Simulation summary

DD-r²SCAN gives a substitutional As impurity at the O site (As_O) in monoclinic HfO₂ (O site in a shell of 4 Hf, mean radius 2.20 Å, charge states +3 and +2 with net moments of 0 μB and 1 μB respectively, the +2 state being metastable) (remark: it has rearranged away from the named sites; one charge is never the lowest (negative U)) a total mass-weighted distortion ΔQ (+3/+2) of 4.33 amu^½ Å and a ΔR_max between charge states +3 and +2 of 0.38 Å. DFT-r2SCAN predicts that a substitutional Ge impurity at the Si site adjacent to a N vacancy (Ge_Si–V_N) in beta-Si₃N₄ (N site in a shell of 3 Si, mean radius 1.74 Å, charge states -1 and -2 with net moments of 0 μB and 1 μB respectively, the -1 state being metastable) has a total mass-weighted distortion ΔQ (-1/-2) of 2.01 amu^½ Å and a ΔR_max between charge states -1 and -2 of 0.20 Å.